First-principles data

Crystal & Case & Theory & Remark & Result \\
\hline
otherwise H-covered Ge(110) & reaction SiF4(g) → SiF3* + F* (dissociative adsorption) at two bonded surface atoms (bare Ge and bare Ge), 1.36 nm² cell & HSE06-D3(BJ)//r²SCAN+rVV10 & not checked against measurements & adsorption energy before reaction (negative if bound) -0.28 eV; reaction energy ΔE, separated reactants → product -0.63 eV \\
clean adatom-covered Si(111)-(2×2) surface & reaction P(SiH3)3(g) → P(SiH3)2* + SiH3* (dissociative adsorption; P(SiH3)2 goes to the Si adatom and SiH3 to the Si rest atom) at an adatom and the nearest rest atom (bare Si and bare Si), 1.54 nm² cell & rev-vdW-DF2//r²SCAN+rVV10 & not checked against measurements; the surface has already gained unpaired spins & adsorption energy before reaction (negative if bound) -0.95 eV \\
α-cristobalite SiO$_2$(101) surface with 4.9 single silanol groups/nm² & reaction Mg-O-H* + TiCl4 → Mg-O-TiCl3* + HCl (next cycle's ligand exchange; following O-H* + MgCp2 → O-Mg(C5H5)* + CpH and then O-Mg(C5H5)* + H2O → O-Mg(OH)* + CpH; the grafted Mg is bonded to two O and one OH of the surface), 1.63 nm² cell & RPBE//r²SCAN+rVV10 & not checked against measurements; includes a rearrangement of the surface; other bonds change too; the reference surface relaxed to a lower form; the starting fragment isn't quite the equation's & reactant adsorption energy (negative if bound) -0.29 eV \\